Simulation summary

- Si (Fd-3m, no. 227), ordered alloy with aluminum at a site fraction x = 1/16 on the silicon sublattice, Si15Al (F-43m), uncharged cell, pure shear stress on (111) along [11-2], other stresses zero: HSE06 on r2SCAN geometries (remark: not checked against measurements; earlier instabilities weren't tested) ideal shear strength (estimated at r2SCAN's peak strain) 8.51 GPa
- cleavage of the Ge–O bond by H2O2 (O–O bond retained) in water for the Ge(OH)3-OGeH3 cluster model of GeO2, extra explicit waters: 3, etchant: 1 M, mechanism: associative: r2SCAN-D4/SMD//B3LYP-D4 (remark: this method missed its lab check) Gibbs energy of the reactant complex relative to the separated reactants (25 °C) 12.4 kJ/mol, Gibbs energy of the first intermediate relative to the separated reactants (adduct, 25 °C) 37.7 kJ/mol, Gibbs energy of the second transition state relative to the separated reactants (H transfer, 25 °C) 37.0 kJ/mol, Gibbs energy of the second intermediate relative to the separated reactants (adduct, 25 °C) 34.7 kJ/mol, Gibbs energy of the third intermediate relative to the separated reactants (adduct, 25 °C) 29.3 kJ/mol, Gibbs energy of the fourth transition state relative to the separated reactants (Ge-O breaks, 25 °C) 41.5 kJ/mol